Calculated properties

* UO₂Br, two-dimensional (2D) nanosheet: TASK (remark: doubtful: so small a gap may close between the k-points) theoretical bandgap energy 0.09 eV
* Zn₃CdS₃Te [R3m], neutral cadmium-on-zinc antisite (CdZn), 32-atom supercell, elemental reference states: r2SCAN E_form 0.25 eV
* NaPoSe₂ [I4₁/amd]: BEEF-vdW density of electronic states g(E) within roughly 0.4 eV on either side of the Fermi level 0.212 states/eV per atom
* Ta₃CaBa₄O₁₂ [Im-3m], carbon incorporated on the oxygen sublattice (CO) (next to 1 Ta), x_C = 4.17%: HSE06 density of electronic states g(E) within roughly 0.4 eV on either side of the Fermi level 0.000 states/eV per atom
* Co₇Ru₅ [P3m1], manganese incorporated on the cobalt sublattice (MnCo) (site 1 of 7), x_Mn = 4.76%: r2SCAN density of electronic states g(E) within roughly 0.4 eV on either side of the Fermi level 0.990 states/eV per atom, spin polarization near EF -26.30 %, net spin magnetization integrated over the cell 37.73 μ_B, maximum atom-resolved spin moment 3.499 μ_B
* Sr2Pb2S2TeSe [Pm]: WC (remark: doubtful: it includes the strain energy of another functional's geometry) ΔH_mix relative to SrPbSSe (R3m) and SrPbSTe (R3m) 12.22 meV/atom
* Ga₃RhLa [I4mm], (100) surface, 8.6 Å thick film: HISS density of electronic states g(E) within roughly 0.2 eV on either side of the Fermi level 0.409 states/eV per atom
* Nb₅Se₄ [I4/m], (101) surface, 6.4 Å thick film: SG4 workfunction 3.71 eV